Calculated properties

Q: What does r2SCAN meta-GGA give for monoclinic MnPdSb4 (P2/m)?
A: The bulk modulus is 64 GPa.

Q: What does r2SCAN meta-GGA give for the (013) surface of Ir2In2Sn (Pcca) (remark: perhaps lowered by a distortion)?
A: The surface energy is 1.27 J/m².

Q: What does r2SCAN meta-GGA give for NaZnSiO2(BO3) (I4)?
A: The density is 2.86 g/cm³, the energy above competing phases is 152 meV/atom and the cohesive energy is 5.40 eV/atom.

Q: What does r2SCAN+rVV10 give for orthorhombic AgAlI3Br (Pnma)?
A: The shear modulus is 4 GPa and the Young's modulus is 11 GPa.